According to r2SCAN+rVV10, a bilayer of α-In2Se3-type In2S3 (fourfold side up) on α-In2Se3-type In2S3 (fourfold side down) sliding from AbBcA BaCcB to AbBcA CbAaC stacking (at -4% biaxial strain, sites lettered from the bottom, anions in capitals) (remark: not checked against measurements; a layer's own planes slip at some shifts, so it may keep its form only by symmetry; a change to the β form may be easier than sliding) has a sliding barrier ΔE of 15.96 meV per unit cell and an activation energy per unit area for layer sliding of 1.337 meV/Å^2.